{"compound": "CuGaS3Zn", "space_group": "#8", "method": "HSEsol", "transverse speed of sound in a polycrystal [km/s]": 2.917, "elastic Debye temperature [K]": 366.0}
{"compound": "GaSiTi6", "space_group": "#187", "system": "neutral V_Ti (site 1 of 2), 24-atom cell", "method": "optB88-vdW", "density of states within about 0.4 eV of the Fermi level [states/eV per atom]": 1.126}
{"compound": "In3NP2(110) surface", "space_group": "#36", "system": "3.8 Å film", "method": "HISS", "ionization potential [eV]": 6.36}
{"compound": "K2Sb2SeTe3", "space_group": "#1", "system": "neutral Se_Sb (site 1 of 2), 32-atom cell", "method": "DD-RSH-CAM", "remark": "doubtful", "calculated widest gap near the Fermi level [eV]": 0.883}
{"compound": "Pd5Se", "space_group": "#2", "method": "r2SCAN", "density of states within about 0.4 eV of the Fermi level [states/eV per atom]": 0.712, "shear modulus (Hill average) [GPa]": 36.78, "Young's modulus (Hill average) [GPa]": 102.3, "Poisson's ratio (Hill average)": 0.391, "longitudinal speed of sound in a polycrystal [km/s]": 4.325, "transverse speed of sound in a polycrystal [km/s]": 1.829}
{"compound": "Mo2PdV3", "space_group": "#123", "method": "HSE06", "calculated band gap [eV]": 0.00}
{"compound": "S2Ta", "space_group": "#166", "method": "TM", "density of states within about 0.4 eV of the Fermi level [states/eV per atom]": 0.467}
{"compound": "Ge3PS4Y8", "space_group": "#166", "system": "neutral Y_i, 32-atom cell", "method": "r²SCAN+SOC", "density of states within about 0.4 eV of the Fermi level [states/eV per atom]": 0.236}
{"compound": "B2 IrAl", "space_group": "Pm-3m", "system": "Mg substituting for Al, 1 in 16", "method": "optB88-vdW", "density of states within about 0.4 eV of the Fermi level [states/eV per atom]": 0.228}
{"compound": "AlAuCu14", "space_group": "#38", "system": "neutral Au_Cu (site 2 of 7), 48-atom cell", "method": "r²SCAN+SOC", "density of states within about 0.4 eV of the Fermi level [states/eV per atom]": 0.296}
{"compound": "BrTe2Tl5", "space_group": "#140", "system": "neutral V_Br, 32-atom cell, from the pure elements", "method": "SCAN+rVV10", "remark": "doubtful: it includes the strain energy of another functional's geometry", "defect formation energy [eV]": 2.99}
{"compound": "AlPd9Zr2", "space_group": "#123", "method": "r2SCAN", "density of states within about 0.4 eV of the Fermi level [states/eV per atom]": 0.299}
{"compound": "Ba2IrS6Sr2", "space_group": "#155", "method": "r2SCAN", "energy of formation [eV per atom]": -1.79}
{"compound": "Ba3In2O4S2", "space_group": "I4/mmm", "system": "(101) surface, 12.7 Å film", "method": "optPBE-vdW", "remark": "doubtful: it includes the strain energy of another functional's geometry", "surface energy [J/m²]": 0.79}
{"compound": "AgAu3Hf", "space_group": "#38", "method": "HSE06", "density of states within about 0.4 eV of the Fermi level [states/eV per atom]": 0.346, "energy of mixing from HfAu4 and HfAg4 in the I4/mmm structure [meV/atom]": -24.64}
{"compound": "CrRh2", "space_group": "#194", "method": "SCAN+rVV10", "remark": "doubtful: it includes the strain energy of another functional's geometry", "energy of formation [eV per atom]": -0.03}
{"compound": "PtNiSb4", "space_group": "P2/m", "system": "neutral Ni vacancy, 24-atom cell", "method": "r2SCAN", "mean outward shift of the defect site's first shell of neighbours [Å]": -0.047, "largest shift of a host atom [Å]": 0.125}
{"compound": "CoSiTa4(100) surface", "space_group": "#97", "system": "6.1 Å film", "method": "PBEsol", "work function [eV]": 3.74}
{"compound": "As3Ga2In4P3", "space_group": "#115", "system": "neutral V_As (next to 4 In), 24-atom cell", "method": "r2SCAN", "mean outward shift of the defect site's first shell of neighbours [Å]": -0.218, "largest shift of a host atom [Å]": 0.229}
{"compound": "ordered HgSe0.25S0.75", "space_group": "#8", "method": "r2SCAN", "energy of formation [eV per atom]": -0.23}
{"compound": "Cs4KH5", "space_group": "R-3m", "method": "PET-OMat-S (machine-learned potential)", "bulk modulus [GPa]": 10}
{"compound": "MgLa2HfO6", "space_group": "R-3", "method": "MS2", "remark": "doubtful: it includes the strain energy of another functional's geometry", "energy of formation [eV per atom]": -3.54}
{"compound": "C2CaN2S2", "space_group": "#2", "system": "In_Ca, 1 in 6", "method": "HSE06", "lattice constant a [Å]": 5.931, "lattice constant b [Å]": 5.930, "lattice constant c [Å]": 7.859, "mean distance from the doped site to its 4 nearest neighbours [Å]": 2.617, "change in volume per atom [%]": 0.542}
{"compound": "Zr6O11", "space_group": "Pmm2", "system": "Nb substituting for Zr (site 3 of 6), 16.7% Nb", "method": "HSE06", "lattice constant a [Å]": 3.566, "lattice constant b [Å]": 3.578, "lattice constant c [Å]": 15.42, "mean distance from the doped site to its 4 nearest neighbours [Å]": 2.051, "change in volume per atom [%]": -1.298}
{"compound": "OSSn", "space_group": "#74", "method": "MN15", "calculated band gap [eV]": 3.41}
{"compound": "Bi2KMg2Na", "space_group": "#99", "system": "neutral Mg_Na, 24-atom cell, from the pure elements", "method": "TPSS", "remark": "doubtful: it includes the strain energy of another functional's geometry", "defect formation energy [eV]": 1.24}
{"compound": "Cs2Au2SnS4", "space_group": "C2/c", "system": "Bi substituting for Sn, 1 in 4", "method": "evGW0@r²SCAN", "calculated widest gap near the Fermi level [eV]": 1.435, "calculated gap between filled and empty levels [eV]": 1.327}
{"compound": "Ge3Zr5", "space_group": "#193", "system": "Sr_Zr (8-fold site), 1 in 20", "method": "HSE06", "density of states within about 0.4 eV of the Fermi level [states/eV per atom]": 0.389}
{"compound": "Ge2PtS2Te2", "space_group": "#12", "method": "r²SCAN+D3(BJ)", "calculated band gap [eV]": 0.28}
{"compound": "TiCoSi4", "space_group": "R-3m", "system": "(11-20) surface, 5.4 Å film", "method": "HSEsol", "calculated band gap [eV]": 0.00}
{"compound": "GeS3Sc4(100) surface", "space_group": "#139", "system": "5.2 Å film", "method": "r2SCAN", "remark": "doubtful", "density of states within about 0.2 eV of the Fermi level [states/eV per atom]": 0.422}
{"compound": "Mg3Zn3S2Te4", "space_group": "P1", "system": "Bi substituting for Mg (next to 2 S and 2 Te), 1 in 9", "method": "PET-OMat-S (machine-learned potential)", "substitution energy [eV]": 2.82}